Computed values

[PBEsol] HfZr3O8 (R-3m): formation energy per atom = -3.48 eV/atom
[SCAN] Ru2Ir3Si10 (#139) (remark: doubtful: it includes the strain energy of another functional's geometry): formation energy per atom = -0.47 eV/atom
[PBE+D3(BJ)] TiSnWSe6 (#8): formation energy per atom = -0.57 eV/atom
[PBE+U] NaTlMnO4 (#63): formation energy per atom = -1.45 eV/atom
[MACE-MPA-0+D3(BJ) (machine-learned potential)] LaTiAl2O6 (I-42m): formation energy per atom = -3.19 eV/atom
[PBE] PdNi4Si10 (#71): formation energy per atom = -0.31 eV/atom
[PBE] Dy3CoHg2 (#227): formation energy per atom = -0.16 eV/atom
[PBEsol] WMoS4, 2D sheet (remark: doubtful: it includes the strain energy of another functional's geometry): formation energy per atom = -0.94 eV/atom
[PET-MAD-S 1.6 (machine-learned potential)] TiTa (Pmm2): formation energy per atom = 0.06 eV/atom
[MACE-MPA-0 (machine-learned potential)] Sr2HfZrO6 (#87): formation energy per atom = -3.47 eV/atom
[PBEsol] Cr2HfCN2 (P3m1) (remark: doubtful: it includes the strain energy of another functional's geometry): formation energy per atom = -0.69 eV/atom
[PBEsol] stannite-type copper manganese tin sulfide: formation energy per atom = -0.41 eV/atom
[PBEsol] Sc3Al2InN6 (P31m): formation energy per atom = -1.36 eV/atom
[PBE] WCrP2Cl2 (#187) (remark: doubtful: it includes the strain energy of another functional's geometry): formation energy per atom = 0.06 eV/atom
[rev-vdW-DF2] Hf2Sn2S7Te (#8): formation energy per atom = -0.98 eV/atom
[MACE-MPA-0 (machine-learned potential)] SnGeHfZrO6 (#160): formation energy per atom = -2.62 eV/atom
[PBE] GaAlO3 (#148): formation energy per atom = -2.37 eV/atom
[PBE] Pb2SnZrO6 (#123) (remark: doubtful: it includes the strain energy of another functional's geometry): formation energy per atom = -1.83 eV/atom
[PBE] monoclinic gallium oxide (remark: doubtful: it includes the strain energy of another functional's geometry): formation energy per atom = -1.79 eV/atom; vs lab value: formation enthalpy -1083.5 kJ/mol (298 K)
[PET-OMat-S (machine-learned potential)] Ge2SSe (R-3m): formation energy per atom = -0.20 eV/atom
[PET-OMat-S (machine-learned potential)] IrPt2NiSi2 (#166): formation energy per atom = -0.15 eV/atom
[LAK] RbLiPb2Cl6 (#123) (remark: doubtful: it includes the strain energy of another functional's geometry): formation energy per atom = -1.54 eV/atom
[BLYP] VTaO4 (#36) (remark: doubtful: it includes the strain energy of another functional's geometry): formation energy per atom = -2.68 eV/atom
[PBEsol+D3] magnesium tin nitride (MgSnN2) (#156) (remark: doubtful: it includes the strain energy of another functional's geometry): formation energy per atom = -0.39 eV/atom
[PBEsol] SbFeO3 (#99) (remark: not the ground state): formation energy per atom = -1.15 eV/atom
[PET-OMat-S (machine-learned potential)] HfTi2TaN4 (#10): formation energy per atom = -1.58 eV/atom
[PBEsol] Pb2HfZrO6 (#87) (remark: doubtful: it includes the strain energy of another functional's geometry): formation energy per atom = -2.54 eV/atom
[PBEsol] NbTiN2 (#187): formation energy per atom = -1.50 eV/atom
[PBE] Ga2Te5 (I4/m): formation energy per atom = -0.25 eV/atom
[r2SCAN] Mo4AlSe8 (#216) (remark: doubtful: it includes the strain energy of another functional's geometry): formation energy per atom = -0.74 eV/atom
[PBE] ZrO2 (P42/nmc): formation energy per atom = -3.41 eV/atom; vs lab value: ZrO2 (phase not stated): formation enthalpy -1097 kJ/mol (298 K)
[PBEsol] Cs2K3LiO2Te (#115): formation energy per atom = -1.14 eV/atom